First-principles data

Calculations on Se substituting for I in a sheet of SrHI (1 in 8) with HSE06 yield a length of lattice vector a of 4.253 Å, a z_max − z_min of the atomic positions of 5.849 Å, an average distance from the dopant site to its 8 nearest neighbors of 3.159 Å and a relative change in area per atom of -0.312 %.

With HISS, we obtain for a neutral B interstitial (Bᵢ) in Ga₂Mg₄Sr (space group Cmmm, No. 65) (42-atom cell) a N(E) within ~0.4 eV of EF of 0.320 states/eV per atom.

Calculations on the neutral Te vacancy (V_Te) (site 4 of 4) in Cu₃Ga₃Se₂Te₄ (space group Cc, No. 9) (24-atom cell) with r²SCAN yield a computed max. energy gap near EF of 0.338 eV and a computed E_LUMO − E_HOMO of 0.338 eV.

With r2SCAN+rVV10, we obtain for IrRu₃ (space group P6₃/mmc, No. 194) a ΔEf of -0.06 eV per atom.

Calculations on C substituting for O (C_O) in La₂O (space group P4/mmm, No. 123) (1 in 8) with r²SCAN yield a ΔE_sub of 5.68 eV.

With TASK, we obtain for the (100) Cd₂HgSSe₂ surface (space group I4̄m2, No. 119) (6.4 Å film) an ionization energy of 5.68 eV.

Calculations on TaHf2S4Te2 (space group Cm) with rVV10 yield a ΔEf of -1.05 eV per atom.

Calculations on the (100) As₂CaY₂ surface (space group P4/mbm, No. 127) (3.9 Å film) with sX-LDA yield a computed VBM–CBM gap of 0.00 eV.

Calculations on the (110) Mo₄Ta₅V surface (space group P4/mmm, No. 123) (9.0 Å film) with PBEsol yield a N(E) within ~0.2 eV of EF of 0.948 states/eV per atom.

Calculations on the (110) surface of Co3PdNi2 (space group P4/mmm) (3.5 Å film) with HISS (remark: doubtful: the cells may be in different spin or electronic states, so their differences needn't come from the stated change) yield a work function φ of 4.32 eV.

With PBEsol, we obtain for the (100) surface of Ti2Co3Al (space group Cmmm) (4.1 Å film) a N(E) within ~0.2 eV of EF of 1.153 states/eV per atom and a maximum site-projected spin moment of 0.000 μ_B.

With HSEsol+SOC, we obtain for LaSi₃Ta (space group P6₃/mmc, No. 194) a computed VBM–CBM gap of 0.00 eV.

Calculations on the neutral Ge vacancy (V_Ge) in CrGeNi (space group Cmcm, No. 63) (24-atom cell) with PBEsol+DMFT yield a maximum PM-phase persistent d-shell moment of 3.123 μ_B and a highest instantaneous on-site magnetic moment of the d electrons of 3.463 μ_B.

Calculations on NbTa₃Zn₁₂ (space group P6̄m2, No. 187) with SevenNet-l3i5 (machine-learned potential) yield a mean atomic volume of 15.9 Å3/atom.

With rev-vdW-DF2, we obtain for the (001) Rh₃W surface (space group Pmmn, No. 59) (14.2 Å film) a N(E) within ~0.2 eV of EF of 0.991 states/eV per atom.

With HSE06, we obtain for vanadium substituting for Cu in T′-CuLa₂O₄ (1 in 5) (remark: doubtful: it includes the strain energy of another functional's geometry) a ΔE_sub of -4.69 eV.